DFT results

Within rev-vdW-DF2//r2SCAN+rVV10, the reaction N-H* + MoO2Cl2 → N-MoO2Cl* + HCl (first ligand exchange) on TiN(111), with a full layer of NH in the places of the next N (0.93 nm² cell) (remark: r2SCAN+rVV10 missed its lab check on barriers; a lower path may exist; other bonds change too; the path was followed in a higher electronic state) is found to have a transition-state energy relative to the adsorbed state of 1.04 eV, an E_TS − E(separated reactants) of 0.14 eV, a reverse barrier from the adsorbed products of 1.24 eV and an overall activation energy, largest rise from any state to a later one, with desorption included of 1.04 eV.

Within HSE06-D3(BJ)//r2SCAN+rVV10, the reaction O-MoCl3(OH)* + H2O → O-MoCl2(OH)2* + HCl (co-reactant's ligand exchange; following O-H* + MoCl5 → O-MoCl4* + HCl and then O-MoCl4* + H2O → O-MoCl3(OH)* + HCl; the grafted Mo is bonded to one O of the surface) on α-cristobalite SiO₂(101) terminated by 4.9 non-geminal single silanol groups per nm² (1.63 nm² cell) (remark: r2SCAN+rVV10 missed its lab check on barriers) is found to have a transition-state energy relative to the adsorbed state of 0.95 eV, an E_TS − E(separated reactants) of -0.03 eV, a reverse barrier from the adsorbed products of 0.24 eV and an overall activation energy, largest rise from any state to a later one, with desorption included of 1.26 eV.

The reaction Si (adatom) + Ga (top layer) → Si (top layer) + Ga (adatom) (an adatom's exchange into the top layer) on clean (10-10) surface of GaN (1.32 nm² cell) was studied in r2SCAN+rVV10 (remark: not checked against measurements), where its activation energy equals 0.83 eV and its reverse barrier equals 2.32 eV.

The etch step (*Ge)2(*GeCl)SiCl + HCl(g) → (*Ge)(*GeCl)SiCl2 + *GeH (HCl breaking the Si-Ge back bond; Ge in place of three of the site's Si neighbours) on Si(100)-2×1 with the dangling bond of every dimer atom saturated by one Cl (1.18 nm² cell) was studied in HSE06-D3(BJ)//r2SCAN+rVV10 (remark: r2SCAN+rVV10 missed its lab check on barriers; a higher saddle may lie on the way), where its intrinsic activation barrier (referenced to the adsorbed reactants) equals 1.80 eV, its energy of the transition state with respect to the infinitely separated reactants equals 1.62 eV, its reverse barrier equals 1.32 eV and its overall forward barrier (maximum energy rise between any two states in reaction order) equals 1.80 eV.

The ligand transfer F* + SiCl4 → Cl* + SiFCl3, which hands Cl to a top Y atom (originally bonded to 8 F) on YF₃ surface with (010) orientation (1.66 nm² cell) was studied in ωB97M-V//r2SCAN+rVV10 (remark: r2SCAN+rVV10 missed its lab check on barriers), where its ΔE‡ relative to the adsorbed state equals 0.79 eV, its E_TS − E_separated reactants equals 0.24 eV, its reverse barrier from the adsorbed products equals 1.24 eV and its overall energy barrier, desorption included (largest energy rise from any state to any later state) equals 0.79 eV.

The reaction Cl* + H* → HCl(g) (recombinative desorption) at the two atoms of one dimer (Si-Cl and Sn-H) on otherwise clean silicon (001)-(2×1) surface (2.36 nm² cell) was studied in r2SCAN+rVV10 (remark: this method missed its lab check on barriers), where its activation energy equals 1.83 eV, its reverse barrier from the adsorbed products equals 0.10 eV and its overall activation energy, largest rise from any state to a later one, with desorption included equals 2.10 eV.

Within RPBE//r2SCAN+rVV10, the reaction H* + H* → H2(g) (recombinative desorption) at the two atoms of one dimer (Si-H and Si-H) on otherwise clean Si(001)-2×1 with one Ge atom in the nearest top site of the same kind that isn't bonded to the site (2.36 nm² cell) (remark: r2SCAN+rVV10 missed its lab check on barriers) is found to have an activation energy of 2.31 eV and a reverse barrier from the adsorbed products of 0.65 eV.

Within rev-vdW-DF2//r2SCAN+rVV10, the ligand transfer F* + Al(CH3)3 → CH3* + AlF(CH3)2, which hands CH3 to a top Zn atom (originally bonded to 4 F and 1 O; already with 1 CH3 in place of as many F; already 4.5 Å from its original site) on fluorinated wurtzite ZnO(10-10), with 11.9 F per nm² (1.34 nm² cell) (remark: r2SCAN+rVV10 missed its lab check on barriers; a higher saddle may lie on the way; a lower path may exist; the barrier may be largely the molecule's release from another site; the surface is metastable, as it has a lower form) is found to have a ΔE‡ relative to the adsorbed state of 0.88 eV, an E_TS − E_separated reactants of -0.82 eV, an activation energy of the reverse reaction, measured from an intermediate of 0.28 eV and an overall energy barrier, desorption included (largest energy rise from any state to any later state) of 1.24 eV.